First-principles data

| Compound | Symmetry | System | Functional | Result |
|---|---|---|---|---|
| Au5In | P2/m | - | GGA-PBEsol | lattice parameter a 4.125 angstrom; cell length b 4.158 angstrom; c 6.464 angstrom; crystal density 17.29 g cm⁻³; average nearest-neighbor distance 2.871 angstrom; cell angle beta (conventional cell) 107.7 degrees |
| FeRu4In5 | P4/mmm | at 10 GPa | r²SCAN | calculated energy gap 0.00 eV |